Si–C bond cleavage in Si(OH)₃-C(SiH₃)₃ (SiC or SiCO cluster model) via acid hydrolysis with H₃O⁺ in water, 3 further explicit waters, etchant at 1 mol/L, an alternative to the lowest path found, direct path with no adduct
functional: LC-ωPBE-D3(BJ)/SMD//B3LYP-D4
remark: this method missed its lab check; probably too high, as the hydronium must stay beside the bond
activation free energy at 25 °C (largest rise from the reactants or any earlier minimum): 192.1 kJ mol⁻¹

aqueous cleavage of the As-O bond of As(OH)2-OAs(OH)2 (a cluster model of the native oxide of a III-V compound of As) by H2O2 (keeping its O-O bond), 3 further explicit waters, etchant at 1 mol/L, an alternative to the lowest path found, associative path
functional: r2SCAN-D4/SMD//B3LYP-D4
remark: this method missed its lab check
activation free energy at 25 °C (largest rise from the reactants or any earlier minimum): 81.4 kJ mol⁻¹

the aqueous oxidation of the Si-P bond of SiH2(OH)-PH2 (a cluster model of phosphorus-doped silicon) by H2O2, 3 further explicit waters, etchant at 1 mol/L, multistep oxidation
functional: ωB97M-V/SMD//B3LYP-D4
remark: this method missed its lab check; leaves out a competing branch in which the oxidant splits
activation free energy at 25 °C (largest rise from the reactants or any earlier minimum): 106.1 kJ mol⁻¹
common logarithm of the transition-state theory (TST) rate per bond per second in 1 molar etchant at 25 °C: -5.8
log_10 of the per-bond second-order Eyring rate constant (M⁻¹ s⁻¹) at 25 °C in the dilute limit: -5.8

aqueous oxidation of the Si-Ge bond of SiH2(GeH3)-GeH3 (a cluster model of SiGe) by peracetic acid with HF, 3 further explicit waters, etchant at 1 mol/L, its parts already together, one-step oxidation
functional: PBE0-D3(BJ)/SMD//B3LYP-D4
remark: this method missed its lab check; ωB97M-V's barriers for Ge and SiGe are far above those from measured etch rates
activation free energy at 25 °C (largest rise from the reactants or any earlier minimum): 106.4 kJ mol⁻¹
log10 of the reaction rate per bond in 1/s from the Eyring equation at 25 °C with the preassociated etchant complex at 1 M: -5.8